First-principles data

Crystal	System	Functional	Remark	Closest bonding distance of adsorbate S to surface W [angstrom]
H2S adsorbed on bare W(110)	coverage 0.88 per nm², intact	rev-vdW-DF2	at best metastable, as a reacted form is lower in r2SCAN+rVV10	2.45